Computed values

r2SCAN meta-GGA run on Tb2O(SeO3)2 in P42/ncm finished: F_vib including zero-point energy at 50 K = 64 meV per atom, F_vib including zero-point energy at 100 K = 63 meV per atom, F_vib including zero-point energy at 200 K = 52 meV per atom, F_vib including zero-point energy at 298 K = 34 meV per atom, F_vib including zero-point energy at 600 K = -59 meV per atom, F_vib including zero-point energy at 1000 K = -237 meV per atom